Computed values

formula & space group & case & theory & remark & result \\
\hline
cubic diindium trioxide & - & nitrogen interstitial (N_i), net magnetization 2 μB (q = +1), 1 μB (q = 0) & HISS & such barriers missed their lab check, and real ones can be far lower & classical electron-capture energy barrier from the crossing of the configuration-coordinate curves, initial charge +1 0.06 eV; Eb (Marcus), electron capture, q = +1 0.05 eV \\
wurtzite gallium mononitride & - & vacancy–fluorine complex (v_Ga–F_i), net magnetization 1 μB (q = -1), 0 μB (q = -2) & HISS & such barriers missed their lab check, and real ones can be far lower & classical electron-capture energy barrier from the crossing of the configuration-coordinate curves, initial charge -1 0.26 eV; Eb (Marcus), electron capture, q = -1 0.27 eV; activation barrier for capture of a hole at charge -2, Marcus model 0.92 eV \\
c-elemental silicon & - & gold–carbon complex (Au_Si–C_i), net magnetization 1 μB (q = 0), 0 μB (q = -1) & DD-r²SCAN & the spin is unsure; the same atoms are lower as another defect; may be a broken-symmetry spin state; from an extrapolated curve; such barriers missed their lab check, and real ones can be far lower & classical electron-capture energy barrier from the crossing of the configuration-coordinate curves, initial charge 0 0.72 eV \\
monoclinic gallium sesquioxide & - & carbon–vacancy complex (C_O–v_O), O sites: CN = 4 to Ga, d_avg = 2.01 Å, and CN = 3 to Ga, d_avg = 1.87 Å, M = 0 μB (q = +2), 1 μB (q = +1), metastable at q = +1 & DD-r²SCAN & one charge is never the lowest (negative U); one vibration describes it poorly; from an extrapolated curve; such barriers missed their lab check, and real ones can be far lower & classical electron-capture energy barrier from the crossing of the configuration-coordinate curves, initial charge +2 0.06 eV; Eb (Marcus), electron capture, q = +2 0.06 eV \\
sphalerite zinc monoselenide & - & germanium-on-zinc substitution (Ge_Zn), net magnetization 1 μB (q = +1), 0 μB (q = 0) & HSE06 & from an extrapolated curve; such barriers missed their lab check, and real ones can be far lower & classical electron-capture energy barrier from the crossing of the configuration-coordinate curves, initial charge +1 0.25 eV \\
wurtzite aluminium nitride & P6_3mc, no. 186 & technetium-on-aluminum substitution (Tc_Al), net magnetization 1 μB (q = +1), 0 μB (q = 0) & HISS & from an extrapolated curve; such barriers missed their lab check, and real ones can be far lower & classical hole capture barrier at charge 0 from the configuration coordinate diagram 2.15 eV \\
A-lanthanum sesquioxide & - & germanium-on-lanthanum substitution (Ge_La), net magnetization 1 μB (q = -2), 0 μB (q = -3) & DD-r²SCAN & one charge is never the lowest (negative U); it has rearranged away from the named sites; such barriers missed their lab check, and real ones can be far lower & classical electron-capture energy barrier from the crossing of the configuration-coordinate curves, initial charge -2 0.03 eV; Eb (Marcus), electron capture, q = -2 0.04 eV \\
alpha-aluminum(III) oxide & - & iron interstitial (Fe_i), net magnetization 1 μB (q = -1), 2 μB (q = -2) & HISS & one charge is never the lowest (negative U); the spin is unsure; a lower electronic state was found; the carrier changes its orbital on the way; one vibration describes it poorly; such barriers missed their lab check, and real ones can be far lower & classical electron-capture energy barrier from the crossing of the configuration-coordinate curves, initial charge -1 0.37 eV \\
HfZrO4 & Pc & Sb on Hf's site, net spin 0 μB at charge +1 and 1 μB at charge 0 & DD-r²SCAN & one charge is never the lowest (negative U); from an extrapolated curve; such barriers missed their lab check, and real ones can be far lower & classical electron-capture energy barrier from the crossing of the configuration-coordinate curves, initial charge +1 0.09 eV \\
BN & F-43m & Co on B's site, net spin 2 μB at charge 0 and 3 μB at charge -1 & r2SCAN & from an extrapolated curve; such barriers missed their lab check, and real ones can be far lower & classical hole capture barrier at charge -1 from the configuration coordinate diagram 1.35 eV \\
zinc-blende GaAs & F-43m & C on As's site next to a vacancy of Ga, net spin 2 μB at charge -2 and 1 μB at charge -3 & HISS & the pair isn't bound at some charges; such barriers missed their lab check, and real ones can be far lower & classical electron-capture energy barrier from the crossing of the configuration-coordinate curves, initial charge -2 0.14 eV; Eb (Marcus), electron capture, q = -2 0.25 eV; activation barrier for capture of a hole at charge -3, Marcus model 0.28 eV \\
alpha-quartz SiO2 & P3221 & Al on Si's site next to a vacancy of O, net spin 1 μB at charge 0 and 0 μB at charge -1 & r2SCAN & one charge is never the lowest (negative U); such barriers missed their lab check, and real ones can be far lower & classical electron-capture energy barrier from the crossing of the configuration-coordinate curves, initial charge 0 0.36 eV; Eb (Marcus), electron capture, q = 0 0.51 eV; classical hole capture barrier at charge -1 from the configuration coordinate diagram 0.48 eV; activation barrier for capture of a hole at charge -1, Marcus model 0.12 eV \\
β-trisilicon tetranitride & - & aluminum–hydrogen complex (Al_Si–H_i), net magnetization 0 μB (q = 0), 1 μB (q = -1), metastable geometry for q = 0 & r2SCAN & a lower electronic state was found; one charge is never the lowest (negative U); one vibration describes it poorly; from an extrapolated curve; such barriers missed their lab check, and real ones can be far lower & classical electron-capture energy barrier from the crossing of the configuration-coordinate curves, initial charge 0 0.36 eV; Eb (Marcus), electron capture, q = 0 0.32 eV; activation barrier for capture of a hole at charge -1, Marcus model 0.02 eV \\
zircon (ZrSiO4) & - & silicon vacancy defect (v_Si), net magnetization 1 μB (q = -3), 0 μB (q = -4) & HISS & one charge is never the lowest (negative U); such barriers missed their lab check, and real ones can be far lower & classical electron-capture energy barrier from the crossing of the configuration-coordinate curves, initial charge -3 0.67 eV; Eb (Marcus), electron capture, q = -3 0.60 eV; activation barrier for capture of a hole at charge -4, Marcus model 0.41 eV \\
diamond-cubic Ge & Fd-3m & As on Ge's site next to a vacancy of Ge, net spin 0 μB at charge -1 and 1 μB at charge -2 & HISS & the spin is unsure; such barriers missed their lab check, and real ones can be far lower & classical electron-capture energy barrier from the crossing of the configuration-coordinate curves, initial charge -1 0.31 eV; Eb (Marcus), electron capture, q = -1 0.42 eV \\
4H-carborundum & - & iron-on-silicon substitution (Fe_Si), Si_h site, net magnetic moment 4 μB when the charge is 0 and 5 μB when it is -1 & HISS & from an extrapolated curve; such barriers missed their lab check, and real ones can be far lower & classical hole capture barrier at charge -1 from the configuration coordinate diagram 0.42 eV \\
monoclinic HfO2 & P21/c & C on O's site next to La on Hf's site, on the O site with 4 Hf neighbours at a mean 2.20 Å, net spin 1 μB at charge -2 and 0 μB at charge -3, in a metastable form at charge -3 & r2SCAN & the pair isn't bound at some charges; the host also self-traps holes; such barriers missed their lab check, and real ones can be far lower & classical hole capture barrier at charge -3 from the configuration coordinate diagram 1.59 eV; activation barrier for capture of a hole at charge -3, Marcus model 1.51 eV \\
cubic calcium difluoride & - & oxygen-on-fluorine substitution (O_F), net magnetization 1 μB (q = 0), 0 μB (q = -1) & r2SCAN & the carrier changes its orbital on the way; such barriers missed their lab check, and real ones can be far lower & classical electron-capture energy barrier from the crossing of the configuration-coordinate curves, initial charge 0 1.12 eV; Eb (Marcus), electron capture, q = 0 1.22 eV; activation barrier for capture of a hole at charge -1, Marcus model 0.18 eV \\
tetragonal strontium titanium trioxide & - & mercury-on-titanium substitution (Hg_Ti), net magnetization 1 μB (q = +1), 0 μB (q = 0), metastable geometry for q = +1 & r2SCAN & one charge is never the lowest (negative U); depends on the cell's size; may include a distortion of the host itself; such barriers missed their lab check, and real ones can be far lower & classical electron-capture energy barrier from the crossing of the configuration-coordinate curves, initial charge +1 0.24 eV; Eb (Marcus), electron capture, q = +1 0.16 eV; classical hole capture barrier at charge 0 from the configuration coordinate diagram 0.01 eV; activation barrier for capture of a hole at charge 0, Marcus model 0.02 eV \\
InGaZnO4 (indium gallium zinc oxide) & P2/m, no. 10 & silicon–fluorine complex (Si_Ga–F_i), ordered cation arrangement, net magnetization 1 μB (q = +1), 0 μB (q = 0), local-minimum rather than ground-state structure for q = 0 & DD-r²SCAN & the same atoms are lower as another defect; one vibration describes it poorly; the carrier changes its orbital on the way; such barriers missed their lab check, and real ones can be far lower & classical electron-capture energy barrier from the crossing of the configuration-coordinate curves, initial charge +1 0.18 eV; Eb (Marcus), electron capture, q = +1 0.17 eV; activation barrier for capture of a hole at charge 0, Marcus model 0.02 eV \\
monoclinic ZrO2 & P21/c & Au on Zr's site, net spin 0 μB at charge -1 and 1 μB at charge -2 & DD-r²SCAN & the host also self-traps holes; such barriers missed their lab check, and real ones can be far lower & classical hole capture barrier at charge -2 from the configuration coordinate diagram 1.21 eV; activation barrier for capture of a hole at charge -2, Marcus model 0.91 eV \\
rhombohedral lanthanum aluminium oxide & R-3c, no. 167 & chromium-on-aluminum substitution (Cr_Al), net magnetization 1 μB (q = +2), 2 μB (q = +1) & HISS & a lower electronic state was found; the carrier changes its orbital on the way; such barriers missed their lab check, and real ones can be far lower & classical hole capture barrier at charge +1 from the configuration coordinate diagram 0.08 eV; activation barrier for capture of a hole at charge +1, Marcus model 0.08 eV \\
zinc-blende ZnS & - & titanium-on-zinc substitution (Ti_Zn), net magnetization 0 μB (q = +2), 1 μB (q = +1) & HISS & such barriers missed their lab check, and real ones can be far lower & classical hole capture barrier at charge +1 from the configuration coordinate diagram 0.00 eV; activation barrier for capture of a hole at charge +1, Marcus model 0.01 eV \\
2H-tungsten(IV) selenide & - & nitrogen-on-selenium substitution (N_Se), net magnetization 1 μB (q = 0), 0 μB (q = -1) & HISS & from an extrapolated curve; such barriers missed their lab check, and real ones can be far lower & classical hole capture barrier at charge -1 from the configuration coordinate diagram 0.95 eV \\
anatase (titanium(IV) oxide) & - & nitrogen-on-oxygen substitution (N_O), net magnetization 0 μB (q = +1), 1 μB (q = 0), metastable geometry for q = +1 & DD-r²SCAN & one charge is never the lowest (negative U); a lower electronic state was found; the host also self-traps holes; such barriers missed their lab check, and real ones can be far lower & classical hole capture barrier at charge 0 from the configuration coordinate diagram 0.01 eV; activation barrier for capture of a hole at charge 0, Marcus model 0.02 eV \\